Calculated properties

Measurements on BiVO4 (C2/c) find a highest zone-centre phonon of 820 cm⁻¹ (powder, symmetric V-O stretching, Raman-active modes only, Raman spectroscopy).
Q: What does PET-OMAD-S (machine-learned potential) give for BiVO4 [#115] (remark: without LO-TO splitting)?
A: The highest zone-center phonon frequency is 553 cm⁻¹.

Q: What does DFT (LDA) give for FeAs [#216] (remark: without LO-TO splitting)?
A: The highest zone-center phonon frequency is 346 cm⁻¹.